Calculated properties

Al4CoLa (Pmma, #51) was studied in r²SCAN, where its average Bader volume per La atom equals 23.0 Å³, its average Bader volume per Co atom equals 30.3 Å³ and its average Bader volume per Al atom equals 13.8 Å³.
BiYCa (I4/mmm, #139) was studied in r²SCAN+rVV10, where its average Bader volume per Ca atom equals 16.7 Å³, its average Bader volume per Y atom equals 25.0 Å³ and its average Bader volume per Bi atom equals 53.3 Å³.
KLiMnCO7P (P21, #4) was studied in r²SCAN+U, where its average Bader volume per K atom equals 20.1 Å³, its average Bader volume per Li atom equals 3.4 Å³, its average Bader volume per Mn atom equals 9.1 Å³, its average Bader volume per C atom equals 3.5 Å³, its average Bader volume per P atom equals 2.8 Å³ and its average Bader volume per O atom equals 16.6 Å³.
Within r²SCAN, Ga5PtLa2 (Cmcm, #63) is found to have an average Bader volume per La atom of 22.3 Å³, an average Bader volume per Pt atom of 28.4 Å³ and an average Bader volume per Ga atom of 19.8 Å³.